DFT results

When BiCd<sub>2</sub> (space group No. 194) is calculated with PBE, the volume per atom is 26.9 Å³/atom.
When HgCdMgSe<sub>3</sub> (space group No. 156) is calculated with MACE-MPA-0 (machine-learned potential), the volume per atom is 29.5 Å³/atom.